Computed values

We ran HISS on the oxygen-vacancy–hydrogen complex near the interface of SiO2-capped polar GaN (1.4 Å into the amorphous SiO2 from interface 2, the N face, (000-1), of GaN against SiO2) (remark: one site in one model; one charge is only metastable; the passivant doesn't stay bonded at the defect; its depth differs with its charge; the same calculation in HSE06 missed its lab check) and found that its +1/-1 CTL relative to the GaN VBM is 4.10 eV. When vacant N site near the boundary between Al2SiO5 and GaN(0001) (1.5 Å into the GaN from interface 1, the Ga face, (0001), of GaN against Al2SiO5, at a site bonded to 4 Ga) is calculated with DFT-HSE06 (remark: one site in one model; one charge is only metastable; a charge may be bound only by the small cell; this method missed its lab check), the -1/-2 CTL relative to the GaN VBM is 4.36 eV, the energy from the -1/-2 defect transition level up to the GaN CBM is -1.15 eV, the -1/-2 CTL referenced to the VBM of amorphous Al2SiO5 is 5.14 eV, the CTL (-1/-2) depth below the a-Al2SiO5 CBM is 0.58 eV, the -2/-3 CTL relative to the GaN VBM is 4.41 eV and the energy from the -2/-3 defect transition level up to the GaN CBM is -1.20 eV.